Si dangling bond (backed by two Si and one O) with added H near the interface of SiO2 on Si(001) under 1.5% biaxial tension, 0.8 Å deep in Si, measured from interface 2; r2SCAN (remark: one site in one model; shallow levels aren't counted; a lower structure may be missing); most stable charge state over the full Si bandgap 0.00 e
interstitial O near the interface of Si2N2O on Si(001), 1.8 Å into the Si from interface 2, bonded to 2 Si at charge 0, bonded to 2 Si at charge -2; r2SCAN (remark: one site in one model; shallow levels aren't counted); most stable charge state over the full Si bandgap 0.00 e
O vacancy with added H and F near the interface of HfO2/SiO2 on Si(001), in amorphous SiO₂, 0.1 Å from interface 1, where the upper (001) face of Si meets SiO₂; HISS (remark: one site in one model; shallow levels aren't counted); most stable charge state over the full Si bandgap 0.00 e
near-interface O interstitial in HfO₂/Si(001), 7.1 Å into the amorphous HfO2 from interface 2, the lower (001) face of Si against HfO2, bonded to 2 Hf + 1 O at charge 0, bonded to 3 Hf at charge -2; TASK (remark: one site in one model; shallow levels aren't counted; includes a wider rearrangement of the stack; its depth differs with its charge); most stable charge state over the full Si bandgap -2 e
O_i near the interfaces of Hf₀.₅Zr₀.₅O₂ with a SiO₂ interlayer on Si(001), 3.3 Å into the amorphous Hf0.5Zr0.5O2 from interface 3, the second interface of SiO2 with Hf0.5Zr0.5O2, bonded to 1 Hf + 2 Zr at charge -2; r2SCAN (remark: one site in one model; shallow levels aren't counted; includes a wider rearrangement of the stack; the defect moves or rebonds away from this site); most stable charge state over the full Si bandgap -2 e
near-interface B–H complex (B on the Si site) in Si₄O₅N₂/Si(001), 3.5 Å deep in Si, measured from interface 1; HISS (remark: one site in one model; shallow levels aren't counted); most stable charge state over the full Si bandgap 0.00 e